Simulation summary

With DFT-PBEsol, we obtain for the (100) surface of GaSb (I-4m2) (10.9 Å film) an electron work function of 4.40 eV. Experiment gives GaSb (F-43m) a work function of 4 eV (single crystal, (100) face, p-type).